compound; space group; system; experimental value; method; remark; result
hexagonal HfN (hafnium(III) nitride); P6₃/mmc, no. 194; -; HfN (B1, Fm-3m): formation enthalpy = -88.2 kcal/mol (298 K); RPBE; -; formation energy per atom -1.4 eV per atom
Ti₂CSn MAX phase; -; -; -; DFT-PBE; -; electronic DOS in a window of about ±0.2 eV centered on the Fermi energy 0.470 states/eV per atom
Pt3NiGeSi3; Pm; +3% uniaxial strain along [001]; -; DFT (LDA); -; electronic DOS in a window of about ±0.2 eV centered on the Fermi energy 0.315 states/eV per atom
hexagonal AlMn₂Sb₃; P6̄m2, no. 187; under 9 GPa; -; DFT-PBEsol; doubtful; electronic DOS in a window of about ±0.2 eV centered on the Fermi energy 0.556 states/eV per atom